Simulation summary

r2SCAN predicts that an O atom (bonded to 2 Ga and 2 Zn; 3.11 Å from the defect) at interstitial H (charge -1; as a hydroxyl; nearest metals Zn at 2.2 Å, Zn at 2.4 Å, Ga at 2.5 Å, Ga at 3.0 Å and Ga at 3.0 Å) in amorphous Ga-Zn oxide (Ga:Zn = 1:1) (remark: such values missed their lab check; a learned potential made the glass; metals trap two of the electrons; includes a lasting rearrangement of the glass; the sign means little, as η is near 1) has a ¹⁷O quadrupole coupling C_Q (eQV_zz/h) of -2.92 MHz and an asymmetry parameter of the nuclear quadrupole interaction of 0.90.
r2SCAN gives an O atom (bonded to 1 Ga and 2 Zn; 3.61 Å from the defect) at an O vacancy holding one H (charge -1; as H on metal; the missing O was bonded to 4 In; nearest metals In at 1.7 Å, In at 1.8 Å, In at 2.2 Å, In at 2.4 Å and Zn at 3.2 Å) in amorphous indium gallium zinc oxide with an atomic ratio of In:Ga:Zn = 5:1:3 (remark: such values missed their lab check; a learned potential made the glass; it may ionize in a larger cell; metals trap two of the electrons, and in HSE06 such forms are almost never as stable as charge +1) a ¹⁷O quadrupole coupling C_Q (eQV_zz/h) of 5.27 MHz and an asymmetry parameter of the nuclear quadrupole interaction of 0.46.
r2SCAN predicts that an O atom (bonded to 2 In and 2 Ga; 3.71 Å from the defect) at interstitial H (charge -1; as H on metal; nearest metals In at 1.8 Å, In at 3.0 Å, Ga at 3.1 Å, Ga at 3.2 Å and Ga at 3.2 Å) in amorphous indium gallium zinc oxide with an atomic ratio of In:Ga:Zn = 1:4:1 (remark: such values missed their lab check; a learned potential made the glass; usually not the lowest form at this charge; includes a lasting rearrangement of the glass) has a ¹⁷O quadrupole coupling C_Q (eQV_zz/h) of 3.16 MHz and an asymmetry parameter of the nuclear quadrupole interaction of 0.27.
LAK on r2SCAN geometries predicts that an O atom (bonded to 3 Ga at 1.83 to 1.95 Å) in indium gallium oxide (amorphous, 1 In per 5 Ga) (defect-free quenched configuration #4) (remark: such values missed their lab check; a learned potential made the glass) has a ¹⁷O quadrupole coupling C_Q (eQV_zz/h) of 5.10 MHz.
r2SCAN predicts that an O atom (bonded to 2 In and 1 Ga; 3.89 Å from the defect) at an O vacancy holding one H (charge +1; as H on metal; the missing O was bonded to 1 In and 2 Ga; nearest metals Ga at 1.9 Å, Ga at 2.5 Å, In at 2.6 Å, In at 2.9 Å and Ga at 3.6 Å) in indium gallium oxide (amorphous, 2 In per 1 Ga) (remark: such values missed their lab check; a learned potential made the glass) has a ¹⁷O quadrupole coupling C_Q (eQV_zz/h) of 5.53 MHz and an asymmetry parameter of the nuclear quadrupole interaction of 0.07.
LAK on r2SCAN geometries predicts that an O atom (bonded to 3 In and 1 Zn at 1.93 to 2.20 Å) in indium zinc oxide (amorphous, 2 In per 1 Zn) (defect-free quenched configuration #5) (remark: such values missed their lab check; a learned potential made the glass) has a ¹⁷O quadrupole coupling C_Q (eQV_zz/h) of 0.92 MHz.
r2SCAN with semicore states gives an O atom (bonded to 1 In, 1 Ga and 1 Zn at 1.89 to 2.05 Å) in amorphous In-Ga-Zn oxide (In:Ga:Zn = 1:2:1) (defect-free, quenched sample 7) (remark: such values missed their lab check; a learned potential made the glass) a ¹⁷O quadrupole coupling C_Q (eQV_zz/h) of 5.07 MHz.
LAK on r2SCAN geometries gives an O atom (bonded to 3 In and 1 Zn; 3.07 Å from the defect) at an O vacancy (charge 0; the missing O was bonded to 2 In and 1 Zn; nearest metals In at 1.7 Å, In at 1.9 Å, Zn at 2.0 Å, Zn at 2.9 Å and Ga at 3.6 Å) in amorphous indium gallium zinc oxide with an atomic ratio of In:Ga:Zn = 2:1:2 (remark: such values missed their lab check; a learned potential made the glass; the sign means little, as η is near 1) a ¹⁷O quadrupole coupling C_Q (eQV_zz/h) of -1.94 MHz.